Si3P4 (Fd-3m) by PBEsol -> formation enthalpy -0.05 eV atom⁻¹
hexagonal W3MoS8 (tungsten molybdenum sulfide) (P-6m2, no. 187) by PET-MAD-S 1.6 (machine-learned potential) (remark: doubtful: it includes the strain energy of another functional's geometry) -> formation enthalpy -0.94 eV atom⁻¹
orthorhombic CdZnGeO4 (Imma, no. 74) by MACE-MPA-0 (machine-learned potential) -> formation enthalpy -1.52 eV atom⁻¹
TlLaAsCl (R3m) by PET-OMAD-S (machine-learned potential) -> formation enthalpy -1.22 eV atom⁻¹
rhombohedral Sn3Si3N8 (R3, no. 146) by LDA (remark: doubtful: it includes the strain energy of another functional's geometry) -> formation enthalpy -0.54 eV atom⁻¹
Hf3TaC4 (R-3m) by r²SCAN+SOC (remark: doubtful: it includes the strain energy of another functional's geometry) -> formation enthalpy -1.07 eV atom⁻¹
triclinic CaZrC4 (calcium zirconium carbide) (P-1, no. 2) by PBE -> formation enthalpy -0.05 eV atom⁻¹
orthorhombic In5AlSb2As4 (Pmm2, no. 25) by r2SCAN -> formation enthalpy -0.35 eV atom⁻¹